rutile (titanium(IV) oxide), Pd-for-Ti substitution (Pd_Ti), charge -1, spin 1/2, about D2h symmetry | PBEsol on HSE06 geometries | net spin on all the O atoms: 0.23 electrons | net spin on all the Pd atoms: 0.49 electrons | net spin on all the Ti atoms: 0.28 electrons
periclase (magnesium monoxide), Cr-for-Mg substitution (Cr_Mg), charge +1, spin 3/2, about Oh symmetry, nucleus: Mg with 6 O at 2.08 to 2.12 Å, 2.99 Å from the atom with the most spin, mean of 12 alike | PBEsol on HSE06 geometries | quadrupole coupling eQVzz/h of ²⁵Mg: -0.93 MHz | net spin on the atom (in its Voronoi cell): 0.003 electrons
polar Pca2_1 HfO₂(001) slab between the (110) faces of two tungsten electrodes shorted together, 8 cation planes thick, bcc W strained to fit the film, abrupt single-domain model, polarization counted from cubic fluorite, with 1/2 O removed and 1/2 N added for each outermost cation at its top interface, polarized away from the top interface | PBEsol on r2SCAN+rVV10 geometries (remark: the same calculation in HSE06 missed its lab check) | electron barrier (interface that the polarization points away from): 1.52 eV | electron barrier (interface that the polarization points toward): 2.04 eV | hole barrier (interface that the polarization points away from): 2.89 eV | hole barrier (interface that the polarization points toward): 2.37 eV
amorphous indium gallium oxide with an atomic In:Ga ratio of 1:1, In atom (bonded to 5 O at 2.12 to 2.22 Å), defect-free quenched configuration #5 | LAK on r2SCAN geometries (remark: such values missed their lab check, which had only other elements; a learned potential made the glass) | quadrupole coupling C_Q of ¹¹⁵In: 200 MHz
mixed OH/H termination of Si₀.₅Ge₀.₅(100), with OH on the dimer Si and H on the dimer Ge, on alternate sides of the row, etch step (*GeH)(*Si)2Si(OH) + HF(g) → (*Si)2SiF(OH) + *GeH2 (HF breaking the Si-Ge dimer bond), initial-state d(Si–O) = 1.66 Å, d(Si–Si) = 2.35, 2.37 Å, d(Si–Ge) = 2.47 Å, 1.22 nm² surface cell | HSE06-D3(BJ)//r2SCAN+rVV10 (remark: not checked against measurements; one random arrangement of the alloy) | adsorption energy before reaction (negative if bound): -0.63 eV | reaction energy (from the separated reactants to the product): -1.37 eV
SiGe (F-43m) at 6.25% O occupancy of the Si site (1.5×10²¹ O atoms per cm³), ordered alloy, periodic array of neutral dopants, at the undoped r2SCAN lattice, site symmetry mm2, no spin-orbit coupling | r²SCAN (remark: not checked against measurements; the host is distorted throughout the cell; another form is close in energy, and other methods may prefer it; its carriers are neither clearly free nor bound) | shift on doping of the lowest level into which the conduction band edge splits: -0.356 eV | spectral weight of the lowest level into which the conduction band edge splits: 7 % | shift on doping of the second-lowest level into which the conduction band edge splits: 0.319 eV | spectral weight of the second-lowest level into which the conduction band edge splits: 75 %
Na substituted at the Hf position in non-crystalline Hf₄₁Si₁₁N₄₈, mean value over the sites sampled | PBEsol on r2SCAN geometries (remark: not checked against measurements; a learned potential made the glass; sites were chosen for an easy hop of the host's atom) | binding energy to a neighbouring Hf vacancy (positive if they attract): -0.26 eV
wurtzite AlN [P63mc], Si on Al's site next to a vacancy of N, net spin 0 μB at charge -2 and 1 μB at charge -3 | r²SCAN (remark: one charge is never the lowest (negative U); one vibration describes it poorly; such barriers missed their lab check, and real ones can be far lower) | classical capture barrier from the configuration-coordinate curves (electron capture at charge -2): 0.15 eV | Marcus capture barrier (electron capture at charge -2): 0.10 eV